Within PBEsol, tetragonal Sc2Cu2Ga (space group P4/mbm) (+2.4% uniaxial strain along [110], other dimensions held) (remark: doubtful) is found to have a density of states within about 0.2 eV of the Fermi level of 0.725 states/eV per atom and an energy relative to the unstrained cell of 4.315 meV/atom.
Within r2SCAN, Y2NiZn3 (space group Pmm2) (on the lattice of La2NiZn3) is found to have a density of states within about 0.2 eV of the Fermi level of 0.734 states/eV per atom.
Within BEEF-vdW, rhombohedral Ca2Cu3Ga (space group R-3m) is found to have a density of states within about 0.2 eV of the Fermi level of 0.545 states/eV per atom.
Heusler FeCo2Ge (space group Fm-3m) was studied in PBEsol (remark: doubtful: two programs disagree under PBEsol), where its density of states within about 0.2 eV of the Fermi level equals 1.104 states/eV per atom.
tetragonal IrPtNi2Al4 (space group I4mm) was studied in HSE06, where its density of states within about 0.2 eV of the Fermi level equals 0.295 states/eV per atom.
cubic Cr6AlP (space group Pm-3) was studied in PBEsol, where its density of states within about 0.2 eV of the Fermi level equals 0.642 states/eV per atom, its shear modulus (Hill average) equals 154.3 GPa, its Young's modulus (Hill average) equals 384.6 GPa, its elastic constant C11 equals 488.0 GPa, its elastic constant C12 equals 135.2 GPa and its elastic constant C44 equals 141.1 GPa.
Within LDA, rhombohedral Au4AgCuAl2 (space group R-3m) (+4.5% shear strain between [11-20] and [1-100]) is found to have a density of states within about 0.2 eV of the Fermi level of 0.258 states/eV per atom.
Ag5Sn2 (space group P-1) (+1.6% biaxial strain in the (010) plane) was studied in r2SCAN, where its density of states within about 0.2 eV of the Fermi level equals 0.303 states/eV per atom, its energy relative to the unstrained cell equals 2.621 meV/atom and its mean in-plane stress, positive in tension equals 1.350 GPa.
rhombohedral CoNi3GeSi3 (space group R3) was studied in LDA, where its density of states within about 0.2 eV of the Fermi level equals 0.372 states/eV per atom.
Within LDA, rhombohedral Fe3Ge2 (space group R-3m) (spins parallel) is found to have a density of states within about 0.2 eV of the Fermi level of 0.779 states/eV per atom, a spin polarisation near the Fermi level of -53.91 % and a largest spin moment on one atom of 1.559 μB.
Within PBEsol, tetragonal Ti3AuIn2 (space group P4/mmm) (+3% biaxial strain in the (001) plane, other dimensions held) is found to have a density of states within about 0.2 eV of the Fermi level of 0.951 states/eV per atom, an energy relative to the unstrained cell of 24.06 meV/atom and a mean in-plane stress, positive in tension of 6.984 GPa.
1T-NbSe2 (+2.4% uniaxial strain along [1-100]) was studied in r2SCAN+rVV10+SOC, where its density of states within about 0.2 eV of the Fermi level equals 0.625 states/eV per atom and its mean Fermi velocity equals 4.350 10⁵ m/s.
Within r2SCAN, tetragonal CePtSi (space group I4_1md) (at 4.5 GPa) is found to have a density of states within about 0.2 eV of the Fermi level of 1.425 states/eV per atom.
Within vdW-DF, NbSnS2Se2 (space group P-3m1) is found to have a density of states within about 0.2 eV of the Fermi level of 0.411 states/eV per atom.
rhombohedral TcCuF6 (space group R-3) was studied in PBEsol (remark: doubtful: the average over energy may be far from the value at the Fermi level itself, and can even change the other way), where its density of states within about 0.2 eV of the Fermi level equals 1.519 states/eV per atom.
Within LDA, Hf5Bi4 (space group I4/m) (+1.6% biaxial strain in the (001) plane, other dimensions held) is found to have a density of states within about 0.2 eV of the Fermi level of 0.984 states/eV per atom.
Within HSEsol, Ta2GaC (space group P63/mmc) (at 15 GPa) is found to have a density of states within about 0.2 eV of the Fermi level of 0.272 states/eV per atom.
Within r2SCAN+rVV10, PtPd3Ge4 (space group Pm) (+3.38% shear strain between [100] and [010]) is found to have a density of states within about 0.2 eV of the Fermi level of 0.253 states/eV per atom.
Within PBEsol, trigonal Au7Ni2 (space group P-31m) (-1.5% uniaxial strain along [1-100]) is found to have a density of states within about 0.2 eV of the Fermi level of 0.611 states/eV per atom, an energy relative to the unstrained cell of 1.215 meV/atom and a uniaxial stress, positive in tension of -1.680 GPa.
tetragonal LaMn2Sn2 (space group I4/mmm) was studied in HISS, where its density of states within about 0.2 eV of the Fermi level equals 0.433 states/eV per atom and its largest spin moment on one atom equals 4.206 μB.
tetragonal ZrNi2Si2 (space group I4/mmm) (-1% biaxial strain in the (001) plane) was studied in TM, where its density of states within about 0.2 eV of the Fermi level equals 0.631 states/eV per atom, its energy relative to the unstrained cell equals 2.321 meV/atom and its mean in-plane stress, positive in tension equals -2.530 GPa.
Within HSE06, beta1-Ni3Si (+2% biaxial strain in the (110) plane, other dimensions held) is found to have a density of states within about 0.2 eV of the Fermi level of 0.343 states/eV per atom, a mean Fermi velocity of 1.872 10⁵ m/s, an energy relative to the unstrained cell of 13.49 meV/atom and a mean in-plane stress, positive in tension of 9.843 GPa.
hexagonal Ti6Ge2Ta (space group P-62m) was studied in WC, where its density of states within about 0.2 eV of the Fermi level equals 0.908 states/eV per atom.
Within LDA, tetragonal BaLaSn2O6 (space group P4/mmm) (remark: doubtful) is found to have a density of states within about 0.2 eV of the Fermi level of 0.645 states/eV per atom.